When Pt on Ge's site in rutile GeO2 in P42/mnm is calculated with r2SCAN meta-GGA, the shortest Pt–O separation, defect charge +1 is 1.93 Å, the magnitude of the Pt displacement from its lattice site for defect charge +1 is 0.00 Å, the shortest Pt–O separation, defect charge 0 is 1.97 Å and the magnitude of the Pt displacement from its lattice site for defect charge 0 is 0.01 Å.
When a Pt substitutional on La (PtLa) in cubic lanthanum oxide (at the 24d position, 6 × O at ⟨d⟩ = 2.45 Å) is calculated with DD-RSH-CAM (remark: this charge state isn't settled), the shortest Pt–O separation, defect charge -3 is 1.99 Å and the magnitude of the Pt displacement from its lattice site for defect charge -3 is 1.77 Å.
We ran r2SCAN meta-GGA on a Pt substitutional on Zr (PtZr) in ordered Hf0.5Zr0.5O2 in P21 (atomically ordered alloy) (remark: this charge state isn't settled) and found that its shortest Pt–O separation, defect charge +4 is 1.93 Å and its magnitude of the Pt displacement from its lattice site for defect charge +4 is 0.35 Å.
When a Pt substitutional on Li (PtLi) in rhombohedral lithium niobate in R3c is calculated with r2SCAN meta-GGA, the shortest Pt–O separation, defect charge +1 is 2.02 Å, the magnitude of the Pt displacement from its lattice site for defect charge +1 is 0.21 Å, the shortest Pt–O separation, defect charge -1 is 2.00 Å, the magnitude of the Pt displacement from its lattice site for defect charge -1 is 0.95 Å, the shortest Pt–O separation, defect charge -2 is 2.00 Å and the magnitude of the Pt displacement from its lattice site for defect charge -2 is 0.96 Å.